Computed values

Calculations on Sc₁₇OsMo₃O₃₆ in P1 with r2SCANh yield a formation enthalpy of -3.36 eV/atom.
Calculations on SnS₃ in P2₁/m with optB86b-vdW yield a formation enthalpy of -0.23 eV/atom.
With r²SCAN, we obtain for Ta₃GaC₂ in P6₃/mmc (treated as non-magnetic) a formation enthalpy of -0.63 eV/atom.
With r2SCAN+rVV10, we obtain for AgGa₃As₂Te₂ in P4̄m2 a formation enthalpy of -0.34 eV/atom.